DFT results

compound & symmetry & theory & remark & result \\
\hline
Ba$_{4}$F$_{14}$Zn$_{3}$ & P$\bar{6}$2m & SevenNet-0+D3(BJ) (machine-learned potential) & - & G$_{H}$ 23.48 GPa; Young's modulus (Voigt–Reuss–Hill average) 62.65 GPa; elastic modulus C$_{11}$ 93.36 GPa; elastic modulus C$_{12}$ 46.05 GPa; elastic modulus C$_{13}$ 49.03 GPa; elastic modulus C$_{33}$ 91.47 GPa \\
Bi$_{3}$Se$_{3}$Te & P2$_{1}$/m & MACE-MPA-0 (machine-learned potential) & doubtful: it relaxed to a cell whose proportions differ from the given one's by over 8% & G$_{H}$ 11.80 GPa; Young's modulus (Voigt–Reuss–Hill average) 30.97 GPa; Voigt-Reuss-Hill Poisson ratio ν$_{VRH}$ 0.312; polycrystalline longitudinal sound velocity 2.490 km s⁻¹; shear sound speed (polycrystalline) 1.302 km s⁻¹; Debye temperature from elastic constants 134.2 K \\